DFT results

According to HSE03, WV (Fd-3m) has a calculated band gap of 0.00 eV.
At the r²SCAN level, SnPb4SeTe4 (C2/m) shows a calculated band gap of 0.69 eV.
At the HSE06 level, Co4PdPt3 (I4/mmm) (remark: doubtful: it relaxed to a cell whose proportions differ from the given one's by over 8%) shows a calculated band gap of 0.00 eV.
According to TM, AgCuHgSiS4 (I-4) has a calculated band gap of 0.44 eV.
At the LDA level, Ta2Si3C4Ge (I-4m2) shows a calculated band gap of 0.00 eV.
According to SCAN, CaSr3Zn2 (P4mm) has a calculated band gap of 0.00 eV.
According to HSE06, AuSn2 (Fm-3m) has a calculated band gap of 0.00 eV. Experimentally, AuSn2 (Pbca) has a band gap of 0 eV (a metal, no gap).
At the r²SCAN level, CsIrS2 (R3m) shows a calculated band gap of 1.59 eV.
According to DD-r²SCANH, Sr3Sn2O7 (Cmmm) (at the lattice parameters of Ba3Sn2O7) has a calculated band gap of 4.61 eV.
According to mTASK, sodium telluride (P4/nmm) has a calculated band gap of 4.82 eV.
According to r²SCAN, MgZn5Se4Te2 (P31m) has a calculated band gap of 1.86 eV.
According to HSE06, AuAlS2 (R-3m) ((0001) biaxial strain, ε = +1%) has a calculated band gap of 2.53 eV.
According to PBEsol+SOC, Sn2GeSi (C2) ([100] axis strained uniaxially by +2.4%) has a calculated band gap of 0.00 eV.
At the HSE06 level, BaCu2SiS3Se (P1) shows a calculated band gap of 2.48 eV.
According to r²SCAN, Ga2SbP (I-42d) has a calculated band gap of 1.23 eV.
At the DD-PBE0 level, MgIn2TiO6 (R3) shows a calculated band gap of 4.86 eV.
According to r²SCAN, KPbTlBr6 (P312) has a calculated band gap of 1.58 eV.
At the WC level, ZnHfN2 (I-42d) shows a calculated band gap of 2.10 eV.
At the HSE06 level, Au2AgZn (R-3m) (on the lattice of Au2AgAl) shows a calculated band gap of 0.00 eV.
According to r²SCAN, HfCo2Ag (P4/mmm) (on the lattice of HfCo2Cu) has a calculated band gap of 0.00 eV.
According to vdW-DF3-opt1, RuPSe (P21/c) (on the lattice of RuAsSe) has a calculated band gap of 0.25 eV.
At the r²SCAN+SOC level, Cd3Zn3Se5Te (P3m1) shows a calculated band gap of 0.68 eV.
At the HSE06 level, CsKZnSiTe4 (I222) shows a calculated band gap of 1.87 eV.
According to HSE06, ZrAgAu4 (F-43m) (on the lattice of ZrAgCu4) has a calculated band gap of 0.00 eV.